{"formula": "otherwise hydrogen-terminated Si(001) 2x1 surface", "case": "reaction SiCl4(g) → SiCl3* + Cl* (dissociative adsorption) at the two atoms of one dimer (bare Si and bare Si), in-plane supercell area 2.36 nm²", "xc": "r²SCAN+rVV10", "ZPE contribution to the surface reaction barrier Ea, referenced to the adsorbed reactant [eV]": 0.00, "zero-point energy correction to the transition-state energy relative to the separated reactants [eV]": 0.00, "ZPE correction to the adsorption energy of the unreacted adsorbed state [eV]": 0.01, "zero-point correction to ΔE_rxn, from the separated reactants to the product [eV]": 0.03}